Simulation summary

formula  space group  functional  E_form [eV/atom]
Ti3VFe2  P4/mmm, #123  DFT (r2SCAN)  -0.1